Simulation summary

Within r²SCAN, S trapped at a vacancy of N in WN (Pm-3m) (S next to 4 W and 8 N) (remark: not checked against measurements; the lowest interstitial has a host atom off its site, which may take a high barrier to reach; in the undisturbed crystal it would dissolve less, bind to vacancies more strongly and perhaps move faster) is found to have an interstitial S–vacancy binding energy without zero-point correction (positive = attractive) of 3.32 eV and a ZPE-corrected binding energy of interstitial sulfur to the vacancy (positive for attraction) of 3.32 eV. Within HISS + one-dimensional multiphonon theory with HSE06 coupling, a tungsten interstitial defect (W_i) in baddeleyite-type hafnium oxide (total spin moment of 1 μB in the +1 charge state and 0 μB in the 0 charge state) (remark: the spin is unsure; other routes probably dominate; such values missed their lab check badly, and real capture can be far faster) is found to have an electron capture cross-section σn at 300 K via direct multiphonon emission, defect charge q = +1 before capture of 5.6e-15 cm². Within r²SCAN, an O atom (bonded to 3 In and 1 Ga; 2.72 Å from the defect) at an O vacancy holding two H (charge 0; as two H on metals; the missing O was bonded to 1 In, 1 Ga and 1 Zn; nearest metals Ga at 1.7 Å, Zn at 2.1 Å, In at 2.2 Å, Zn at 3.4 Å and Ga at 3.5 Å) in amorphous In-Ga-Zn oxide (In:Ga:Zn = 2:1:2) (remark: not checked against measurements; a learned potential made the glass; with the core hole its sign may differ) is found to have an O 1s BE shift (initial state only) vs. mean O BE of the defect-free film of -0.08 eV and a defect-induced initial-state shift in the O 1s binding energy of the same atom of -0.10 eV. Within r2SCAN ΔSCF, a nickel atom occupying a magnesium lattice site (Ni_Mg) in magnesium oxide (charge +2, atom: Mg with 6 O at 2.04 to 2.35 Å, 4.3 Å from the defect) (remark: such values missed their lab check, which had only other elements; the frozen core may make Mg's shifts 10 to 20% too large) is found to have a Mg 2p BE shift vs. pristine crystal of 0.79 eV, a Mg 2p BE shift due to initial-state effects, relative to the perfect lattice of 0.82 eV and a final-state relaxation contribution to the Mg 2p BE shift from the perfect-lattice value of -0.03 eV. the reaction Hf(MeCp)2(NH)* → Hf(MeCp)2N* + H* on Hf/N-terminated HfN(100) was studied in harmonic transition-state theory on r2SCAN+rVV10//rev-vdW-DF2 (remark: the same calculation in rev-vdW-DF2 missed its lab check on barriers; an adsorbate's ring lies on the surface, and has nearly left its metal), where its log₁₀ of the forward rate constant kf (s⁻¹) at 200 °C equals -4.7, its log₁₀ of the forward rate constant kf (s⁻¹) at 300 °C equals -1.6, its log₁₀ of the forward rate constant kf (s⁻¹) at 400 °C equals 0.6 and its log10 kb (s⁻¹ per site, unit coverages) at 300 °C equals -2.6. Within r2SCAN molecular dynamics, one impact of a neutral 25 eV Ar atom on (110)-oriented Si slab with each top Si atom singly terminated by H (polar angle 0°, aim 0.1 Å from highest Si, trajectory clearing H at 1.2 Å above the top by 0.91 Å and Si at the top by 0.10 Å, T_slab = 0 K) (remark: not checked against measurements; one trajectory, not a mean) is found to have a kinetic energy of the scattered Ar of 0.79 eV, a fraction of incident energy retained by the reflected Ar of 3.2 %, an angle of reflection θr of Ar relative to the normal of 22 ° and an Ar scattering angle on reflection (0 = undeflected) of 158 °. Within GGA-PBEsol, the band of the antisymmetric C-H stretch of CH3 bonded to N (the 3rd highest in wavenumber of 3 such; 3 modes per cell) at the reacting site after the step N-H* + Hf(NMe2)4 → N-Hf(NMe2)3* + HNMe2 on amorphous Si3N4 with 4.3 NH2 and 4.3 NH per nm² (1.2 nm² cell) (remark: not checked against measurements; one small patch, and a learned potential made the glass; the product may have lower forms) is found to have an IR intensity per cell from the dynamic dipole normal to the surface of 14 km/mol. A C atom (in C3H9Si; bonded to 3 H and Si, and to Ti of the surface) of reacted SiMe3(OMe) (split into C3H9Si (on Si and Ti) and CH3O (on Ti)) on pristine C54 TiSi2(001) (surface coverage 0.64 nm⁻²) was studied in RPBE ΔSCF on r2SCAN+rVV10 geometries (remark: not checked against measurements; the thin slab distorts; the surface is metastable, as it has a lower form; other products may be lower), where its core-level C 1s binding-energy shift (relative to C bonded to 3 H and Si in gaseous SiMe3(OMe), after adding the adsorbate-free surface's work function) equals -1.65 eV. Within RPBE, Ge at the Σ11 (113)[1-10] symmetric tilt grain boundary in bcc Mo (one solute atom per 0.99 nm²) (remark: only its sign in r2SCAN was checked against measurements) is found to have a Rice-Wang strengthening energy per solute atom (positive = strengthening, negative = embrittling), solute in its most stable site on either fracture surface of -1.06 eV. Within transition-state theory on HSE06-D3(BJ)//r2SCAN+rVV10, the reaction Ge-H* + TiCl4 → Ge-Cl* + TiHCl3 (ligand's swap with surface hydrogen) on Ge(100)-(2×1)-H with singly H-terminated dimer atoms (surface supercell of 1.28 nm²) (remark: not checked against measurements; the products lie above the transition state) is found to have a log10 r (r in s⁻¹ per free site), from the gas phase at 1 Torr and 100 °C of -5.3, a log10 r (r in s⁻¹ per free site), from the gas phase at 1 Torr and 200 °C of -3.9, a log10 r (r in s⁻¹ per free site), from the gas phase at 1 Torr and 300 °C of -3.0, a log10 r (r in s⁻¹ per free site), from the gas phase at 1 Torr and 400 °C of -2.3, a log10 of the rate constant in s⁻¹ from the adsorbed state at 100 °C of -2.0 and a log10 of the rate constant in s⁻¹ from the adsorbed state at 200 °C of 1.0. Within HSE, a fluorine interstitial defect paired with a gallium atom occupying a zirconium lattice site (F_i–Ga_Zr) in baddeleyite (zirconia) (charge -1, spin 1/2, about C1 symmetry, nucleus: O with 1 O at 2.07 Å and 3 Zr at 2.09 to 2.17 Å, 2.07 Å from the atom with the most spin) (remark: this charge is never the stable one) is found to have a Np↑ − Np↓ in the atom's PAW sphere of 0.306 electrons. Mg substituting for Al at the Σ3 (111)[1-10] symmetric tilt grain boundary in CsCl-type NiAl (3.52 solute atoms per nm²) was studied in PBEsol + Landauer transport (remark: the same calculation in r2SCAN missed its lab check on pure metals' clean boundaries; may not be converged), where its change in specific resistance relative to the clean grain boundary equals 0.239 fΩ m², its specific resistance equals 0.919 fΩ m², its mean reflection coefficient for electrons equals 49.9 % and its conductance per area from the Landauer formula equals 0.5430 ×10¹⁵ S/m². e⁻ + SiCl3(hmds) → SiCl3 + hmds⁻ (gas-phase DEA) (hmds: bis(trimethylsilyl)amido) was studied in r2SCAN-D4//ωB97X-D3(BJ) (remark: not checked against measurements), where its thermochemical threshold Eth(0 K) equals 1.97 eV. A carbon interstitial defect (C_i) in tantalum disilicide (No. 180) (lowest-energy site, C coordinated by 2 Si and 1 Ta, C referenced to diamond) was studied in RPBE on rescaled r2SCAN geometries (remark: not checked against measurements), where its heat of solution without zero-point correction equals 3.27 eV. a single S atom inserted into amorphous Ru50Ta50 (in one cell, at the most stable site, with nearby atoms Ru 2.26, Ru 2.27, Ru 2.36, Ta 2.36, Ta 2.52, Ta 2.53, Ru 2.63 Å away, without zero-point energy) was studied in r²SCAN (remark: not checked against measurements; a learned potential made the glass), where its solution energy per atom at the most stable site relative to triplet S2 gas equals -1.66 eV. antipolar orthorhombic Pbca Hf0.5Zr0.5O2 with cation fractions of 6.25% yttrium and 6.25% tantalum (on a (001) polar-phase template at 0% epitaxial strain, in its own energetically favored orientation, one Hf14Zr14Y2Ta2O64 quasirandom configuration) was studied in HSE06 on r2SCAN+rVV10 geometries (remark: not checked against measurements), where its energy above the polar Pca2_1 film equals -8.4 meV per formula unit.